Computed values

Within DFT-PBEsol, a (100) slab of orthorhombic InI in Cmcm (thickness t = 7.1 Å) is found to have an electron affinity χ of 3.70 eV.
A 2D sheet of 3R-MoSe2 (4-layer-thick film) was studied in PBE+D3(BJ) (remark: doubtful), where its electron affinity χ equals 3.94 eV.
Within DFT-r2SCAN, a neutral Ga-on-Se antisite (Ga_{Se}) (site 5 of 6) in a sheet of GaIn5Se6 (36-atom host supercell) (remark: doubtful) is found to have an electron affinity χ of 5.08 eV.
A (110) slab of beta-Lu2Si2O7 (thickness t = 10.6 Å) was studied in PW91, where its electron affinity χ equals 2.35 eV.
A 2D sheet of ordered Sb2Se2.5S0.5 was studied in DFT-PBEsol, where its electron affinity χ equals 4.68 eV.
Within DFT-PBE, the (010) surface of Sc3In2N5 in Immm (9.2 Å film) is found to have an electron affinity χ of 2.73 eV.
Within PBE+D3, a (11-20) slab of trigonal Al3PAs2 in P3m1 (thickness t = 9.9 Å) is found to have an electron affinity χ of 4.61 eV.
A 2D sheet of Tl4HF3 was studied in HSE03 (remark: doubtful), where its electron affinity χ equals 2.22 eV.
Within DFT (LDA), a (110) slab of rock-salt BaS (thickness t = 4.4 Å) is found to have an electron affinity χ of 1.76 eV. Experiment gives BaS (cubic, Fm-3m) an electron affinity of 0.84 eV (800 K).
Within DFT (LDA), a (001) slab of cristobalite-type GeO2 in P41212 (thickness t = 7.2 Å) is found to have an electron affinity χ of 6.06 eV.
A neutral Al-on-Ga antisite (Al_{Ga}) (next to 1 Al and 3 Se) in a sheet of ordered Al0.625Ga0.375Te0.5Se0.5 (32-atom host supercell) was studied in DFT-PBE (remark: doubtful), where its electron affinity χ equals 3.22 eV.
A 2D sheet of 2H β-GaSe (1 layer thick) was studied in PBE+D3(BJ), where its electron affinity χ equals 3.79 eV. When GaSe (phase not stated) is measured, the electron affinity is 3.35 eV.
Within DFT-PBE, a sheet of CdCl2 in R-3m (1 layer) is found to have an electron affinity χ of 4.05 eV.
The (001) surface of alpha-cristobalite SiO2 in P41212 (7.1 Å film) was studied in DFT-PBEsol, where its electron affinity χ equals 4.70 eV. Experimentally, SiO2 (phase not stated) has an electron affinity of 0.9 eV.
Within WC, the (11-20) surface of GaAl2P3 in P3m1 (9.7 Å film) is found to have an electron affinity χ of 4.70 eV.
A (100) slab of monoclinic ordered Zr0.5Ti0.5O2 in C2/m (thickness t = 15.4 Å) was studied in DFT-PBEsol, where its electron affinity χ equals 3.99 eV.
Within DFT-PBEsol, a 2D sheet of trigonal MoSSe in P-3m1 (3-layer-thick film) (remark: doubtful) is found to have an electron affinity χ of 3.87 eV.
A 2D sheet of InSbSe2Te was studied in DFT-r2SCAN (remark: doubtful), where its electron affinity χ equals 4.66 eV.
A 2D sheet of monoclinic Bi3SbTe6 in Pm (2-layer-thick film) was studied in HSE06@PBE, where its electron affinity χ equals 4.19 eV.
The (010) surface of Mg2HgZnO4 in Amm2 (12.0 Å film) was studied in DFT-PBE, where its electron affinity χ equals 5.02 eV.
A (001) slab of scheelite WSrO4 (thickness t = 8.9 Å) was studied in HSE06@PBE, where its electron affinity χ equals 2.12 eV.
The (010) surface of Zn2HfSnO6 in P21/c (5.4 Å film) was studied in DFT-PBEsol, where its electron affinity χ equals 4.67 eV.
Within revPBE, the (11-20) surface of MoSi3C4 in P3m1 (4.6 Å film) is found to have an electron affinity χ of 4.71 eV.
A (0001) slab of corundum-type Lu2S3 (thickness t = 12.0 Å) was studied in HSE06@PBE, where its electron affinity χ equals 4.56 eV.